- amorphous SiO2 with 4.1×10¹⁴ OH/cm², reaction O-H* + Hf(MeCp)2Me(OMe) → O-Hf(MeCp)2(OMe)* + CH4 (Hf(MeCp)2Me(OMe) = methoxo(methyl)bis(methylcyclopentadienyl)hafnium) at a full inhibitor layer of acetic acid (bound by AcOH + OH* → C2H3O2* + H2O; 3.4 per nm²), surface cell area 1.45 nm², p = 10 Pa: transition-state theory on r2SCAN+rVV10 (remark: not checked against measurements; a spectator ligand has slipped on or left its metal; one patch of a glass that a learned potential made; the slab has a lower form; with estimated vibrations) lg(r_net / s⁻¹) per site, competing pathways excluded, T = 150 °C -13.3, lg(r_net / s⁻¹) per site, competing pathways excluded, T = 250 °C -11.5, lg(r_net / s⁻¹) per site, competing pathways excluded, T = 350 °C -10.2
- β-Si3N4(0001) with 6.0 OH and 6.0 NH per nm², reaction Mo(cht)(CO)3 → Mo(cht)(CO)2* + CO (Mo(cht)(CO)3 = tricarbonyl(cycloheptatriene)molybdenum), 1.50 nm² cell, gas at 10 Pa: transition-state theory on HSE06-D3(BJ)//r2SCAN+rVV10 (remark: r2SCAN+rVV10 missed its lab check on sticking probabilities; a higher saddle may lie on the way; the slab has a lower form) lg(r_net / s⁻¹) per site, competing pathways excluded, T = 150 °C -10.8, lg(r_net / s⁻¹) per site, competing pathways excluded, T = 250 °C -9.0, lg(r_net / s⁻¹) per site, competing pathways excluded, T = 350 °C -7.8, lg(r_net / s⁻¹) per site, competing pathways excluded, T = 450 °C -6.9
- bare Ru(0001), reaction [C5H14NSi]* + RuCp2 → C5H5* + [C5H14NSi]Ru(C5H5)* (RuCp2 = bis(cyclopentadienyl)ruthenium) at a full inhibitor layer of (dimethylamino)trimethylsilane (bound by SiMe3(NMe2) → SiC5H14N* + ½ H2; 1.9 per nm²), 1.57 nm² cell, gas at 10 Pa: transition-state theory on rev-vdW-DF2//r2SCAN+rVV10 (remark: not checked against measurements; from a constrained structure, not a true saddle; the final products' energy is unknown; with estimated vibrations) lg(r_net / s⁻¹) per site, competing pathways excluded, T = 150 °C -33.7, lg(r_net / s⁻¹) per site, competing pathways excluded, T = 250 °C -27.4, lg(r_net / s⁻¹) per site, competing pathways excluded, T = 350 °C -23.0
- chlorinated m-HfO2(-111) (2.3 terminal Cl/nm², 6.9 bridging Cl/nm²), reaction Cl* + SiMe3(NMe2) → NMe2* + SiMe3Cl (SiMe3(NMe2) = (dimethylamino)trimethylsilane), surface cell area 1.31 nm², p = 10 Pa: transition-state theory on r2SCAN+rVV10 (remark: this method missed its lab check on sticking probabilities; includes the strain of a crowded layer) lg(r_net / s⁻¹) per site, competing pathways excluded, T = 150 °C -34.5, lg(r_net / s⁻¹) per site, competing pathways excluded, T = 250 °C -28.6, lg(r_net / s⁻¹) per site, competing pathways excluded, T = 350 °C -24.5, lg(r_net / s⁻¹) per site, competing pathways excluded, T = 450 °C -21.6
- bare W(110), reaction AlMe3 → AlMe2* + Me* (AlMe3 = trimethylaluminium) at a full inhibitor layer of butanethiol (bound by BuSH → C4H9* + S* + ½ H2; 2.7 per nm²), 1.48 nm² cell, gas at 10 Pa: transition-state theory on r2SCAN+rVV10 (remark: not checked against measurements; from a constrained structure, not a true saddle; the inhibitors move aside, over an unknown barrier; the product can fall back, so it assumes a further step that takes 1 s; the top may be a constrained point on the way into the layer; with estimated vibrations) lg(r_net / s⁻¹) per site, competing pathways excluded, T = 150 °C -3.7, lg(r_net / s⁻¹) per site, competing pathways excluded, T = 250 °C -5.8, lg(r_net / s⁻¹) per site, competing pathways excluded, T = 350 °C -7.3
- amorphous Al2O3 with 7.2 OH per nm², reaction O-H* + AlMe2(OiPr) → O-AlMe2* + iPrOH (AlMe2(OiPr) = isopropoxodimethylaluminium) at a full inhibitor layer of acetylacetone (enol) (bound by Hacac + OH* → C5H7O2* + H2O; 3.6 per nm²), 1.11 nm² cell, gas at 10 Pa: transition-state theory on ωB97M-V//r2SCAN+rVV10 (remark: not checked against measurements; one patch of a glass that a learned potential made; the slab has a lower form; with estimated vibrations) lg(r_net / s⁻¹) per site, competing pathways excluded, T = 150 °C -12.4, lg(r_net / s⁻¹) per site, competing pathways excluded, T = 250 °C -8.7, lg(r_net / s⁻¹) per site, competing pathways excluded, T = 350 °C -7.7